DFT results

rhombohedral Sb (R-3m), (0001) surface, 14.7 Å film
functional: PET-MAD-S 1.6 (machine-learned potential)
surface energy per unit area: 0.2 J/m^2

Mo3TaN4 (P-3m1), (10-10) face, 9.9 Å thick
functional: PET-OMAD-S (machine-learned potential)
surface energy per unit area: 1.9 J/m^2

Hg5Se4Te (I-4m2), (100) surface, 8.8 Å film
functional: r²SCAN
surface energy per unit area: 0.2 J/m^2

TiZrSi2 (Pmn21), (100) face, 7.4 Å thick
functional: GGA-PBE
remark: doubtful: it includes the strain energy of another functional's geometry
surface energy per unit area: 1.8 J/m^2